First-principles data

1. Co2AlGe2 (P2/m): r²SCAN+rVV10 rise of the highest Raman-active line for 1% of linear compression 20.3 cm⁻¹
2. Ir$_4$BeSi$_2$ (Pnma): r2SCAN rise of the highest Raman-active line for 1% of linear compression 25.1 cm⁻¹
3. Rh$_4$BeSi$_2$ (Pnma): r2SCAN rise of the highest Raman-active line for 1% of linear compression 22.3 cm⁻¹